Calculated properties

The (100) surface of NaNi(SO4)F in C2/c was studied in r2SCAN+U, where its surface energy per unit area equals 0.4 J/m². Within DFT (r2SCAN), the (010) surface of SnTa2Se4 in Imm2 is found to have a surface energy per unit area of 0.1 J/m². Within DFT (r2SCAN), the (01-12) surface of Sr3Sc4O9 in R3 is found to have a surface energy per unit area of 1.0 J/m². Zn<sub>3</sub>Rh<sub>4</sub>Sb(321) surface in Im-3m, No. 229 was studied in DFT (r2SCAN), where its surface energy per unit area equals 1.8 J/m². ZrCuCsSe<sub>3</sub>(011) surface in Cmcm, No. 63 was studied in DFT (r2SCAN), where its surface energy per unit area equals 0.4 J/m². Within r2SCAN+rVV10, the (10-13) surface of InSiTe3 in P-31m is found to have a surface energy per unit area of 0.2 J/m². Within DFT (r2SCAN), the (001) surface of NaAgGa6 in P4/mmm (remark: perhaps lowered by a distortion) is found to have a surface energy per unit area of 0.8 J/m². Within DFT (r2SCAN), ZnCdTeS(01-18) surface in R3m, No. 160 is found to have a surface energy per unit area of 0.4 J/m². Within DFT (r2SCAN), Pt<sub>8</sub>Si<sub>2</sub>B(20-1) surface in C2/m, No. 12 is found to have a surface energy per unit area of 1.8 J/m². MoBi<sub>6</sub>O<sub>12</sub>(001) surface in P2<sub>1</sub>, No. 4 was studied in DFT (r2SCAN), where its surface energy per unit area equals 0.3 J/m². MgAg<sub>2</sub>SiS<sub>4</sub>(110) surface in Pc, No. 7 was studied in r2SCAN+rVV10, where its surface energy per unit area equals 0.5 J/m². Al<sub>6</sub>Co(101) surface in Cmcm, No. 63 (ISPIN = 1) was studied in r2SCAN+rVV10, where its surface energy per unit area equals 1.1 J/m². Within DFT (r2SCAN), Al<sub>4</sub>ZnBa<sub>3</sub>(0001) surface in P6<sub>3</sub>mc, No. 186 is found to have a surface energy per unit area of 0.5 J/m². The (110) surface of CaGeN in C2/m was studied in DFT (r2SCAN), where its surface energy per unit area equals 0.5 J/m². PtSr<sub>2</sub>As<sub>2</sub>(001) surface in C2/m, No. 12 was studied in DFT (r2SCAN), where its surface energy per unit area equals 0.5 J/m². ZrLa<sub>3</sub>Sb<sub>5</sub>(10-10) surface in P6<sub>3</sub>/mcm, No. 193 was studied in r2SCAN+rVV10, where its surface energy per unit area equals 0.8 J/m². Within DFT (r2SCAN), the (201) surface of Cd2Ge2As3P in C2 is found to have a surface energy per unit area of 0.7 J/m². Within r2SCAN+rVV10, ZnBa<sub>3</sub>O<sub>4</sub>(101) surface in Pnma, No. 62 is found to have a surface energy per unit area of 0.8 J/m². MnSrTeO<sub>6</sub>(10-12) surface in P312, No. 149 was studied in DFT (r2SCAN) (remark: may be polar), where its surface energy per unit area equals 1.1 J/m². Within DFT (r2SCAN), the (001) surface of Ba2PtAu in Amm2 is found to have a surface energy per unit area of 0.4 J/m². Within r2SCAN+rVV10, Cd<sub>5</sub>Te<sub>4</sub>S(11-20) surface in P3m1, No. 156 is found to have a surface energy per unit area of 0.3 J/m². Within DFT (r2SCAN), DyRbO<sub>2</sub>(10-14) surface in R-3m, No. 166 is found to have a surface energy per unit area of 0.6 J/m². Within DFT (r2SCAN), the (30-31) surface of BaRh3Ga2 in P6/mmm is found to have a surface energy per unit area of 1.4 J/m². Within DFT (r2SCAN), the (201) surface of Ta7W5 in Cmmm is found to have a surface energy per unit area of 3.0 J/m². Within r2SCAN+rVV10, CdNa<sub>2</sub>S<sub>2</sub>(010) surface in Ibam, No. 72 is found to have a surface energy per unit area of 0.4 J/m². orthorhombic GaPrO<sub>3</sub>(100) surface was studied in DFT (r2SCAN), where its surface energy per unit area equals 1.4 J/m². Within DFT (r2SCAN), GaNiTb(101) surface in Pnma, No. 62 (ISPIN = 1) is found to have a surface energy per unit area of 1.1 J/m². Within r2SCAN+rVV10, SnPdSe<sub>2</sub>(121) surface in Pmn2<sub>1</sub>, No. 31 is found to have a surface energy per unit area of 0.7 J/m². AuPd<sub>2</sub>Ti<sub>2</sub>(010) surface in Cmcm, No. 63 was studied in DFT (r2SCAN), where its surface energy per unit area equals 1.6 J/m². The (10-11) surface of YNb6Sn6 in P6/mmm was studied in DFT (r2SCAN), where its surface energy per unit area equals 1.6 J/m². SnSrI<sub>4</sub>(100) surface in C2/m, No. 12 was studied in DFT (r2SCAN), where its surface energy per unit area equals 0.0 J/m². SnCdGeSbP(100) surface in P1, No. 1 was studied in DFT (r2SCAN), where its surface energy per unit area equals 0.4 J/m².